MgTaNbO6 (P42nm) | DFT (r2SCAN) | lattice parameter a 4.725 Å | length of lattice vector c 9.189 Å
trigonal In₂NP(11-20) surface (No. 156), 5.8 Å slab | LAK | ionization energy 5.43 eV